First-principles data

Q: What does GGA-PBEsol give for Ti3CuAg2S8 (#166)?
A: The bulk modulus is 90 GPa.

Task: estimate the PET-MAD-S 1.6+D3(BJ) (machine-learned potential) result for Cu2TeBr6 (#148).
Answer: bulk modulus 17 GPa

Task: estimate the MACE-MPA-0 (machine-learned potential) result for ScMoB2 (#38).
Answer: bulk modulus 201 GPa

Q: What does PET-OMat-S (machine-learned potential) give for V2MoGe2 (P4/mbm)?
A: The bulk modulus is 173 GPa.

Task: estimate the GGA-PBEsol result for Fe7Pt6 (#166).
Answer: bulk modulus 206 GPa

Q: What does GGA-PBEsol give for LaCoNiAs2 (#119)?
A: The bulk modulus is 113 GPa.

Q: What does MACE-MPA-0 (machine-learned potential) give for Ba2Ir3O8 (#12)?
A: The bulk modulus is 101 GPa.

Q: What does GGA-PBEsol give for CaHfV2O8 (I-4m2)?
A: The bulk modulus is 150 GPa.

Task: estimate the GGA-PBEsol result for Sc3Pt2Sn3 (P-62m).
Answer: bulk modulus 106 GPa

Task: estimate the GGA-PBEsol result for NbMoC2 (#189).
Answer: bulk modulus 327 GPa

Task: estimate the PET-MAD-S 1.6 (machine-learned potential) result for MgCdAgInS4 (#8).
Answer: bulk modulus 54 GPa

Task: estimate the MEAM (force field) result for Mn5Fe (#187).
Answer: bulk modulus 135 GPa

Q: What does PET-OMat-S (machine-learned potential) give for Sc4LiAg3Se8 (#82)?
A: The bulk modulus is 56 GPa.

Q: What does GGA-PBEsol give for ScCu2Al3 (#191)?
A: The bulk modulus is 110 GPa.

Task: estimate the PET-OMat-S (machine-learned potential) result for Al3InPAsSb2 (#38).
Answer: bulk modulus 54 GPa

Task: estimate the GGA-PBEsol result for Y6SiS5 (#12).
Answer: bulk modulus 95 GPa

Experiment gives ZnSe (F-43m) a bulk modulus of 64 GPa.
Task: estimate the Stillinger-Weber (force field) result for ZnSe (zinc monoselenide) (#36).
Answer: bulk modulus 63 GPa

Task: estimate the r²SCAN result for Mg5Zr3Ta (#44).
Answer: bulk modulus 61 GPa

Task: estimate the PET-OMat-S (machine-learned potential) result for TaMnRuGa (F-43m).
Answer: bulk modulus 217 GPa

Task: estimate the MACE-MPA-0 (machine-learned potential) result for RuNi4Ga5 (#123).
Answer: bulk modulus 161 GPa

Task: estimate the PET-OMat-S (machine-learned potential) result for Pd8ZnIn2 (#12).
Answer: bulk modulus 137 GPa

Q: What does MACE-MPA-0 (machine-learned potential) give for Pt4Cu (#87)?
A: The bulk modulus is 227 GPa.

Experiment gives Ge (Fd-3m) a bulk modulus of 77 GPa (diamond structure, single crystal).
Q: What does PET-OMAD-S (machine-learned potential) give for diamond-cubic germanium (#227)?
A: The bulk modulus is 63 GPa.

Q: What does MACE-MPA-0 (machine-learned potential) give for RhGa4Al (#140)?
A: The bulk modulus is 87 GPa.

Q: What does r²SCAN give for Li2CdCoN2 (#8) (remark: doubtful: a missing or small moment may come from starting with too little spin, or none)?
A: The bulk modulus is 73 GPa.

Task: estimate the GGA-PBEsol result for Al2B3P4As (R3m).
Answer: bulk modulus 115 GPa

Q: What does GGA-PBEsol give for KLi2AcBi2 (#164)?
A: The bulk modulus is 22 GPa.

Task: estimate the PET-MAD-S 1.6 (machine-learned potential) result for Sc6Sb5Te (#12).
Answer: bulk modulus 63 GPa

Q: What does PET-OMat-S (machine-learned potential) give for Rb2NiCl5 (I4mm)?
A: The bulk modulus is 11 GPa.

Q: What does MACE-MPA-0 (machine-learned potential) give for IrRu3Cu2 (P-3m1)?
A: The bulk modulus is 239 GPa.

Task: estimate the r²SCAN result for In4AsPSb2 (#82).
Answer: bulk modulus 52 GPa

Task: estimate the GGA-PBEsol result for HfRu2Si2 (I4/mmm).
Answer: bulk modulus 210 GPa